Simulation summary

w-aluminum nitride, Hᵢ–Hf(Al), charge -1, spin 1/2, about C1 symmetry, nucleus: Al with 4 N at 1.87 to 1.90 Å, 5.38 Å from the atom with the most spin | PBEsol on HSE06 geometries (remark: the isotropic part lacks core polarization) | isotropic hyperfine parameter a for ²⁷Al: 39.8 MHz | axial part b of the aluminum-27 hyperfine interaction (A∥ = A_iso + 2b): 1.02 MHz
(101) surface of α-cristobalite SiO₂ with 4.9 Q³ silanols/nm², band of the O-H stretch of OH bonded to Hf and Si (one mode per cell) at the reacting site after the step Hf-O-H* + SiMe3(NMe2) → Hf-O-SiMe3* + HNMe2 (earlier: HfCl4 binds at O-H and loses Cl as HCl, then H2O replaces the grafted group's Cl with OH, releasing HCl (three times)), lateral cell size 1.6 nm² | rev-vdW-DF2 (remark: not checked against measurements; another conformer than in r2SCAN+rVV10; the product may have lower forms) | surface-normal component of the infrared intensity per cell: 13 km/mol
amorphous In-Ga oxide (In:Ga = 1:5), O atom (neighbours Ga at 1.79 Å (which has 4 O), Ga at 1.93 Å (5 O), In at 2.17 Å (6 O)), defect-free, quenched sample 3, rearranged to a lower form, 1 eV broadening, energy scale calibrated to ZnO's measured peak | r2SCAN with half a core hole (remark: such values missed their lab check; a learned potential made the glass) | oxygen K-edge photoabsorption onset (defined by σ reaching 0.25 Mb): 532.51 eV | intensity-weighted mean energy of the O K-edge absorption (528–548 eV): 539.19 eV | O K-edge NEXAFS peak position (1st of 3): 534.4 eV | hν at the 2nd of 3 O K-edge absorption maxima: 538.1 eV | O K-edge XAS peak energy E_peak (3rd of 3): 541.6 eV
Sb2Te3 (R-3m), tetradymite structure, in shear on (0001) along [1-100], other stresses relaxed | rev-vdW-DF2 | Cauchy shear stress at 1.4% shear strain: 0.26 GPa | Cauchy shear stress at 3.5% shear strain: 0.52 GPa | Cauchy shear stress at 4.4% shear strain: 0.59 GPa | Cauchy shear stress at 5.2% shear strain: 0.62 GPa | Cauchy shear stress at 6.1% shear strain: 0.61 GPa | Cauchy shear stress at 7% shear strain: 0.58 GPa
aqueous [Sc(C6H5O2)(H2O)6]²⁺, pentagonal bipyramidal, singlet, ligand bound by 1 phenolic O, protonated at phenolic O; ligand, in any protonation state: catecholate | ωB97M-V/SMD//B3LYP-D4 with no outer waters | highest occupied MO energy: -8.245 eV | E_LUMO (possibly a diffuse state): 0.351 eV | solvation energy ΔE_solv in implicit solvent: -883.4 kJ mol⁻¹ | μ (center-of-mass origin): 21.88 D
bare Co(0001), surface Co atom (bonded to H and 9 Co, and to N of the adsorbate; 0.2 Å above the adsorbate-free surface's top heavy atom) beside the adsorbed product of the step NH3 → NH2* + H* (NH3 dissociates at a bond to H), coverage 1.19 per nm² | r2SCAN+rVV10 (remark: the product may have lower forms) | internuclear distance of the cobalt-hydrogen bond: 1.79 Å | smallest bonded Co–Co distance: 2.46 Å | d_max(Co–Co): 2.55 Å | length of the Co-N bond to the adsorbed species: 2.00 Å
interstitial N₂ in low-density a-InGaZnO₄ (5.53 g/cm³), averaged over sites lining the voids | HISS (remark: a learned potential made the glass; not checked against measurements; a lower hop is often missed; one hop doesn't show how mobile it is) | lowest activation barrier ΔE‡ for single-step N₂ migration (charge 0): 1.91 eV
bare In0.5Ga0.5As(110), etch step *InCl + HCl(g) → *InCl-Cl + H (on 1 As) (HCl splitting its H-Cl bond; once the site has reacted with 1 HCl), 1.46 nm² cell | HSE06-D3(BJ)//r2SCAN+rVV10 (remark: its k-points omit Γ, so the gap may be too wide; the alloy is an ordered stand-in; the saddle covers only a later part of the step) | calculated E_gap (thin slab, incl. surface states, TS): 2.02 eV